[r2SCAN meta-GGA] Ti2CAs (P63/mmc): zz component of the As electric-field-gradient tensor in its principal axis system = -11.4 ×10²¹ V/m², ηQ(As) = 0.00, As quadrupolar coupling constant CQ (absolute value) = 85.9 MHz, highest zero-field quadrupole resonance frequency of the As nuclei = 42.9 MHz